Simulation summary

Calculations on Pb_Al in Al2NSc6 (Fm-3m) (1 in 8) with hybrid DFT (HSE06) (remark: doubtful: it includes the strain energy of another functional's geometry) yield a substitutional energy of -0.14 eV.

With DFT (r2SCAN), we obtain for Mg_In (site 2 of 3) in AlIn5P6 (Pmm2) (1 in 10) a substitutional energy of 0.33 eV.

Calculations on Ge_Al (next to 6 Al and 8 Ni) in Al4CuNi2Pt (P4mm) (1 in 16) with r2SCAN+SOC yield a substitutional energy of 1.26 eV.

Calculations on Al_Ge (10-fold site) in Ge5La (Immm) (1 in 20) with DFT (r2SCAN) yield a substitutional energy of -0.14 eV.

Calculations on Mo_W in Ir3W (Pm-3m) (1 in 8) with DFT (PBEsol) yield a substitutional energy of 0.01 eV.

Calculations on Au_Cu in Al6CuNi3 (P3m1) (1 in 4) with r2SCAN+SOC yield a substitutional energy of -0.23 eV.

With OFR2, we obtain for P_C (site 1 of 2) in C6Ti5Zr (C2/m) (1 in 18) (remark: doubtful: it includes the strain energy of another functional's geometry) a substitutional energy of 0.82 eV.

With DFT (r2SCAN), we obtain for Ag substituting for Nb (5-fold site) in Ba2Nb5O9 (P4/mmm) (1 in 10) a substitutional energy of 3.68 eV.

With MACE-MPA-0 (machine-learned potential), we obtain for P substituting for Se (site 2 of 3) in Ba2Se3S (P1) (1 in 18) a substitutional energy of 0.84 eV.

Calculations on F_O in FeLa2LiO6 (R-3) (1 in 24) with DFT (r2SCAN) (remark: not the ground state) yield a substitutional energy of -1.71 eV.

Calculations on Sb substituting for Rh in VRh3 (Pm-3m) (1 in 24) with hybrid DFT (HSE06) yield a substitutional energy of -0.06 eV.

Calculations on Cl_O (4-fold site) in CaCu2O3 (Pmmn) (1 in 24) with DFT (r2SCAN) yield a substitutional energy of 2.05 eV.

With hybrid DFT (HSE06), we obtain for As_Sb in LaMg8Sb6 (R-3) (1 in 12) (remark: doubtful: it includes the strain energy of another functional's geometry) a substitutional energy of -0.44 eV.

Calculations on Mg_Zn in wurtzite zinc telluride (P63mc) (1 in 18) with DFT (PBEsol) yield a substitutional energy of -0.74 eV.

With DFT (PBEsol), we obtain for Ti substituting for Sc in ScInN2 (Pmc21) (1 in 8) a substitutional energy of 0.84 eV.

Calculations on S_P in BaGaO8P2 (C2/m) (1 in 8) with PET-MAD-S 1.6 (machine-learned potential) yield a substitutional energy of 1.20 eV.

With MACE-MPA-0 (machine-learned potential), we obtain for Bi substituting for Te (site 6 of 7) in Zr3TiSeTe7 (P3m1) (1 in 21) (remark: doubtful: it includes the strain energy of another functional's geometry) a substitutional energy of 1.48 eV.

With DFT (PBEsol), we obtain for Rh_Pt in PtSSe (R-3m) (1 in 8) (remark: doubtful: it includes the strain energy of another functional's geometry) a substitutional energy of -0.18 eV.

With rev-vdW-DF2, we obtain for Pt_Ni (6-fold site) in B2CaNi7Sr2 (C2/m) (1 in 21) (remark: doubtful: it includes the strain energy of another functional's geometry) a substitutional energy of -1.64 eV.

With DFT (LDA), we obtain for Au_Nb in cubic niobium-tin (1 in 24) (remark: doubtful: it includes the strain energy of another functional's geometry) a substitutional energy of -0.20 eV.

Calculations on Pb_Ta in tantalum arsenide (TaAs) (I41md) (1 in 18) with rev-vdW-DF2 (remark: doubtful: it includes the strain energy of another functional's geometry) yield a substitutional energy of 4.46 eV.

Calculations on Mn_V in B4CaV (P6/mmm) (1 in 4) with MACE-MPA-0 (machine-learned potential) yield a substitutional energy of 1.12 eV.

With PBEsol+D3(BJ), we obtain for As_Se in Sb2Se2Te (R-3m) (1 in 14) (remark: doubtful: it includes the strain energy of another functional's geometry) a substitutional energy of 0.75 eV.

Calculations on Pt_Rh in RhV7 (Im-3m) (1 in 4) with PET-OMat-S (machine-learned potential) yield a substitutional energy of -0.36 eV.